Zr2Pd3Ag [P4mm] | MACE-MPA-0 (machine-learned potential) | bulk elastic modulus 141 GPa
RbOsF6 [R-3] | r2SCAN meta-GGA (remark: doubtful) | harmonic mean of the directional hole effective masses 7.277 m_0
GaAlB2N4 [R3m], biaxially strained by -0.5% in the (0001) plane | r2SCAN meta-GGA | out-of-plane strain ε⊥ for the (0001) orientation 0.151 %
β-BeO | evGW0@r2SCAN | computed band gap 10.57 eV [measured: BeO (wurtzite, P63mc): band gap = 10.59 eV]
AlGaTe3 [Cc] | r2SCAN meta-GGA | lowest ω_opt(Γ) (< 0 if imaginary) 37.31 cm-1
Mg3Cu2Ag3 [P-62m], fixed Mg3Pd2Ag3 cell | r2SCAN meta-GGA | computed band gap 0.00 eV
HfNb2TaC4 [Pmmm], fixed TiNb2TaC4 cell | r2SCAN meta-GGA | average nearest-neighbor distance 2.208 Å | average Hf-site bond length (6 nearest neighbors) 2.238 Å
Sn3GeO8 [P-4m2], at p = 2.5 GPa | r2SCAN meta-GGA | a 3.916 Å | c-axis lattice parameter 9.886 Å | density ρ 6.098 g/cm^3 | average nearest-neighbor distance 1.971 Å | shortest bond length from O to its first coordination sphere 1.845 Å | maximum distance from O to its first-shell neighbors 2.093 Å
TiSb2Rh9 [P-3m1], fixed TiV2Rh9 cell | r2SCAN meta-GGA | average nearest-neighbor distance 2.651 Å | average Sb-site bond length (12 nearest neighbors) 2.686 Å
V6InSb [Pm-3] | PBEsol+DMFT | max. long-lived d moment (PM state) 0.397 Bohr magnetons | largest instantaneous d-shell moment m_inst 1.961 Bohr magnetons | quasiparticle mass renormalization 1.420
BaAgO4 [P-1] | HSE06 hybrid DFT | E_f -0.79 eV atom⁻¹
WTiC [P-3m1], fixed WMoC cell | r2SCAN meta-GGA | electronic density of states near the Fermi level (within about 0.2 eV) 0.555 states/eV per atom | polarization-averaged intraband plasma energy 3.316 eV | unscreened plasma energy in the basal plane 3.685 eV | Drude plasma energy ħω_p along the c axis 2.413 eV | (ρλ)_avg over directions 13.77 10⁻¹⁶ Ω m² | product of resistivity and electron mean free path in the ab plane 11.43 10⁻¹⁶ Ω m²
LiLa2AuO2Te2 [P-4m2] | r2SCAN+D3(BJ) | lowest ω_opt(Γ) (< 0 if imaginary) 34.38 cm-1 | ε∞ (isotropic average) 7.675 | orientationally averaged refractive index in the long-wavelength limit 2.770
In2GaAlSb4 [R3m] | SevenNet-l3i5 (machine-learned potential) | lowest ω_opt(Γ) (< 0 if imaginary) 25.82 cm-1
Mg3Cd3Zn4Sn2 [I4/mmm] | PET-OMAD-S (machine-learned potential) | bulk elastic modulus 56 GPa
Mn2IrIn [F-43m] | HSE06 hybrid DFT (remark: not the ground state) | C44 101.7 GPa | highest spin magnetic moment among all atomic sites 4.311 Bohr magnetons | Poisson's ratio from the Hill-averaged bulk and shear moduli 0.369
Ag2CuSbO4 [P1] | r2SCAN meta-GGA | average volume per atom 14.5 Å³/atom
ScTiNO2 [I212121] | MACE-MPA-0 (machine-learned potential) | average volume per atom 11.0 Å³/atom
AlO [Immm], fixed GaO cell | HSE06 hybrid DFT | computed Eg (direct) 3.808 eV
MoAlSi [P3212], fixed TaAlSi cell | N12 | electronic density of states near the Fermi level (within about 0.2 eV) 0.591 states/eV per atom
Mg2ZnAs2 [P3m1] | HSE12s | computed Eg (direct) 1.526 eV
PdAuCu [I4mm] | GGA-PBEsol | bulk elastic modulus 183 GPa
Sr2LiSi [Amm2] | r2SCAN meta-GGA | electronic density of states near the Fermi level (within about 0.2 eV) 0.730 states/eV per atom | mean magnitude of the group velocity on the Fermi surface 2.709 10⁵ m/s | polarization-averaged intraband plasma energy 2.459 eV | (ρλ)_avg over directions 25.44 10⁻¹⁶ Ω m²
Hg4Zn3Se2Te5 [R3m], biaxially strained by +0.8% in the (11-20) plane | r2SCAN meta-GGA | lowest ω_opt(Γ) (< 0 if imaginary) 15.22 cm-1